Simulation summary

We ran HSE06+D3(BJ) on GaHSe in P1, No. 1 and found that its calculated lowest direct bandgap is 2.977 eV.
When mercurous fluoride in I4/mmm, No. 139 (at 2 GPa) is calculated with r2SCAN+D3(BJ) (remark: without LO-TO splitting), the ω_max(Γ) is 338 cm-1.
We ran r2SCAN on AlGaPSb in I212121, No. 24 and found that its electron band mass is 0.17 m_0.
When B3 zinc oxide is calculated with HSE06, the calculated E_gap is 2.38 eV. Experimentally, it has a band gap of 3.27 eV (zinc blende).
When F6MnTl in R-3, No. 148 is calculated with r2SCAN (remark: doubtful: two programs disagree under PBEsol), the maximum spin magnetic moment on a single atom is 3.412 μ_B.
When Hf3O8Sn in I-42m, No. 121 (+3.6% biaxial strain in the (001) plane, other dimensions held) is calculated with DD-RSH-CAM, the calculated lowest direct bandgap is 6.030 eV.
When Mo3N4Nb in I4/mmm, No. 139 is calculated with HSE06, the average volume per atom is 10.0 Å³/atom.
When L12 FePd3 in Pm-3m (+4.5% biaxial strain in the (110) plane) is calculated with r2SCAN+SOC, the DOS near EF (about ±0.2 eV) is 0.676 states/eV per atom, the maximum spin magnetic moment on a single atom is 3.545 μ_B and the largest orbital moment magnitude on any atom is 0.065 μ_B. Experimentally, unstrained FePd3 (Cu3Au type, Pm-3m) has an ordered moment of 2.7 μB (for Fe).
We ran PBEsol on Mg2NSb in R-3m, No. 166 (on the lattice of Mg2BiN) (remark: without LO-TO splitting) and found that its ω_max(Γ) is 444 cm-1.
We ran r2SCAN on AuLaPdRh in Pmmm, No. 47 and found that its average volume per atom is 18.8 Å³/atom.
We ran PBEsol on magnesium cyanamide in C2/m, No. 12 and found that its compression modulus is 104 GPa.
We ran r2SCAN+D3(BJ) on chalcopyrite magnesium germanium phosphide and found that its average volume per atom is 21.7 Å³/atom.